First-principles data

Formula  Symmetry  Case  Functional  Result
Hf3Co2Ir2Si5 (hafnium cobalt iridium silicide)  Pmm2, orthorhombic  -  MACE-MPA-0 (machine-learned potential)  shear modulus (Hill average) 52.19 GPa; Young's modulus (Hill average) 141.9 GPa; Poisson's ratio (Hill average) 0.359; longitudinal speed of sound in a polycrystal 4.902 km/s; transverse speed of sound in a polycrystal 2.296 km/s; elastic Debye temperature 302.5 K
CdHg3Te4 (cadmium mercury telluride)  I-42m, tetragonal  -  SevenNet-0 (machine-learned potential)  shear modulus (Hill average) 9.28 GPa; Young's modulus (Hill average) 25.47 GPa; elastic constant C11 40.52 GPa; elastic constant C12 29.85 GPa; elastic constant C13 29.82 GPa; elastic constant C33 40.55 GPa
Ba2RuZnO6  I4/mmm  on the lattice of Sr2RuZnO6  SevenNet-0 (machine-learned potential)  shear modulus (Hill average) 67.74 GPa; Young's modulus (Hill average) 179.8 GPa; Poisson's ratio (Hill average) 0.327; longitudinal speed of sound in a polycrystal 6.118 km/s; transverse speed of sound in a polycrystal 3.101 km/s; elastic Debye temperature 444.0 K
Bi1 Cs4 O5 P1  Cm, monoclinic  -  PBEsol  shear modulus (Hill average) 8.99 GPa; Young's modulus (Hill average) 23.33 GPa; median energy of the optical transitions 6.689 eV; Poisson's ratio (Hill average) 0.298; longitudinal speed of sound in a polycrystal 2.478 km/s